[r2SCAN ΔSCF on r2SCAN+rVV10 geometries] α-cristobalite SiO2(101) with 4.9 Q³ silanols/nm², C atom (in C12H31MoN4; bonded to N and 3 C; C-N 1.48 Å, C-C 1.52 to 1.53 Å) of the adsorbed product of the step O-H* + Mo(NtBu)2(NMe2)2 → O-Mo(NtBu)(NHtBu)(NMe2)2*, coverage 0.61 per nm² (remark: its lab check passed, but had no case like this; the product may have lower forms): core-level C 1s binding energy (from the vacuum level of the adsorbate-free surface, calibrated to one measured line) = 291.10 eV